First-principles data

According to r²SCAN, InGa₂Sb₃ (P6₃mc, No. 186) has an energy of formation of -0.20 eV/atom.
According to HSE, NbNi₂Ag (P4/mmm, No. 123) has an energy of formation of 0.10 eV/atom.
At the optB88-vdW level, YLu₃Sb₂Te₂ (Cm, No. 8) (remark: doubtful: it includes the strain energy of another functional's geometry) shows an energy of formation of -1.17 eV/atom.
According to optPBE-vdW, Ti₂VRh (P4/mmm, No. 123) has an energy of formation of -0.45 eV/atom.